PBE0-D3(BJ)//ωB97X-D3(BJ) run on oxo-transfer reaction RhH(PF3)3 + N2O → RhH(O)(PF3)3 + N2 in the gas phase (remark: the same calculation in ωB97M-V missed its lab check on activation energies; a far lower saddle may exist) finished: singlet TS enthalpy relative to isolated reactants (T = 298 K) = 190.6 kJ/mol
r²SCAN-D4//ωB97X-D3(BJ) (ωB97X-V for some structures) run on the gas-phase reaction MoO2Br2 + Si(OH)3(Si(OH)3) → MoO2(Si(OH)3)Br + SiBr(OH)3, second reactant: a molecular model of an oxygen vacancy, which is an Si-Si bond; surface modeled: silica (remark: not checked against measurements; another of the model's groups binds in the highest saddle, which may lie too low; a far lower saddle may exist) finished: singlet TS enthalpy relative to isolated reactants (T = 298 K) = 81.0 kJ/mol
PW6B95-D3(BJ)//ωB97X-D3(BJ) run on gas-phase reaction SnCl4 + PH3 → Sn(PH2)Cl3 + HCl (remark: the same calculation in ωB97M-V missed its lab check on activation energies) finished: singlet TS enthalpy relative to isolated reactants (T = 298 K) = 109.8 kJ/mol
PBE0-D3(BJ)//ωB97X-D3(BJ) run on gas-phase reaction SiH(CH3)(OCH3)2 + CH3OH → SiH(OCH3)3 + CH4 (remark: the same calculation in ωB97M-V missed its lab check on activation energies) finished: singlet TS enthalpy relative to isolated reactants (T = 298 K) = 141.1 kJ/mol
CCSD(T)//ωB97X-D3(BJ) run on gas-phase reaction WO2Cl2 + PH3 → WO2(PH2)Cl + HCl (remark: the same calculation in ωB97M-V missed its lab check on activation energies; its basis overbinds saddles with such heavy atoms, so the barrier is probably too low) finished: singlet TS enthalpy relative to isolated reactants (T = 298 K) = 117.4 kJ/mol
ωB97M-V//ωB97X-D3(BJ) run on gas-phase reaction BBr2NH2 + NH3 → BBr(NH2)2 + HBr (remark: this method missed its lab check on activation energies) finished: singlet TS enthalpy relative to isolated reactants (T = 298 K) = 10.6 kJ/mol
PW6B95-D3(BJ)//ωB97X-D3(BJ) run on gas-phase reaction of RhH(CO)3 with Si2H6 giving the oxidative-addition product RhH(SiH3)2(CO)3 (remark: the same calculation in ωB97M-V missed its lab check on activation energies) finished: singlet TS enthalpy relative to isolated reactants (T = 298 K) = 16.0 kJ/mol
r²SCAN-D4//ωB97X-D3(BJ) run on homogeneous gas reaction in which SiF4 and SiH(CH3)3 swap ligands to yield SiHF3 and SiF(CH3)3 (remark: not checked against measurements) finished: singlet TS enthalpy relative to isolated reactants (T = 298 K) = 134.3 kJ/mol